RbMg4P2As (P4/mmm) / DFT-LDA / theoretical band gap 1.1 eV
C1 N2 Nb1 W2 (Imm2), at the lattice parameters of Ta2NbCN2 / r2SCAN meta-GGA / electron-phonon coupling constant λ 0.460 / electrons' mean free path at 300 K 5.644 nm
calcium palladium arsenide (Ca3PdAs4) (Immm) / PET-OMAD-S (machine-learned potential) / volume 24 Å³/atom
Hg1 Li2 Se2 Si1 Te2 (Fmm2), [010], [100] shear strain component = +3.6% / optB88-vdW / theoretical smallest direct gap 0.502 eV
Cd1 Se2 Te2 Zn3 (Pm) / r2SCAN meta-GGA / volume 27 Å³/atom
Ca1 Cl1 N1 Sr1 (P63mc) / GGA-PBEsol / lowest optical phonon at the zone centre (negative if imaginary) 49.58 cm⁻¹ / mean electronic relative permittivity 4.780 / long-wavelength refractive index (mean over directions) 2.186 / birefringence (extraordinary less ordinary index) -0.102
Mg2Ru2P (P4/mbm) / GGA-PBEsol / bulk modulus 143 GPa
In-Ga compound In5Ga (C2/m) / BEEF-vdW (remark: doubtful: it includes the strain energy of another functional's geometry) / energy of formation 0.1 eV/atom
Ca-Sc-Zn compound CaScZn4 (Pmmm) / GGA-PBEsol / lowest optical phonon at the zone centre (negative if imaginary) 90.90 cm⁻¹
lithium magnesium zinc nitride (Li2MgZnN2) (R3m) / LMBJ / hole mass (harmonic mean over directions) 0.680 m_e
Mg-Zr-Ir compound MgZr2Ir3 (P4/mmm) / GGA-PBEsol (remark: doubtful: the cell is unstable against strain in DFT) / elastic constant C11 188.3 GPa / elastic constant C12 243.7 GPa / elastic constant C13 116.9 GPa / elastic constant C33 294.0 GPa / elastic constant C44 71.29 GPa
barium platinum sulfide (BaPtS) (P63/mmc) / r2SCAN meta-GGA / density 8.513 g/cm³ / mean distance to the nearest neighbour 2.772 Å / lattice constant a 4.324 Å / lattice constant c 8.782 Å / mean distance from the S site to its 3 nearest neighbours 2.496 Å
TiZr5 (C2/m) / HSE06 hybrid DFT / lowest optical phonon at the zone centre (negative if imaginary) -135.8 cm⁻¹
As1 In4 N1 P2 (P3m1) / PET-MAD-S 1.6 (machine-learned potential) / lowest optical phonon at the zone centre (negative if imaginary) 40.38 cm⁻¹
Y-Ti-Al compound YTiAl (P4/nmm) / optB88-vdW / energy of formation -0.3 eV/atom
Pt1 S5 Se1 Sn2 (P3m1) / rVV10 / energy of formation -0.5 eV/atom